Computed values

Formula	Case	Functional	Result
first intermediate in the aqueous cleavage of the Si-N bond of Si(OSiH3)3-NHSiH3 (a cluster model of silicon oxynitride) by HF2⁻ with NH4⁺	3 further explicit waters, etchant at 1 mol/L, its parts already together, associative path; at this point: adduct	B3LYP-D4/C-PCM	Si-N distance (bond to the leaving group) 1.745 Å; Si-F distance (new bond) 1.807 Å; angle between the new bond and the bond to the leaving group 88 degrees
first-formed intermediate of the etch step in which aqueous OH⁻ breaks the Si-N linkage of the silicon nitride model compound Si(OH)₃-NHSiH₃	4 further explicit waters, etchant at 1 mol/L, associative path; at this point: adduct	B3LYP-D4/C-PCM	Si-N distance (bond to the leaving group) 1.760 Å
the fourth intermediate in the aqueous cleavage of the Si-N bond of Si(NHSiH3)2(NH2)-NHSiH3 (a cluster model of silicon nitride) by acid hydrolysis with H3O⁺	3 further explicit waters, etchant at 1 mol/L, associative path; at this point: adduct	B3LYP-D4/C-PCM	Si-N distance (bond to the leaving group) 2.036 Å; Si-O distance (new bond) 1.656 Å; angle between the new bond and the bond to the leaving group 90 degrees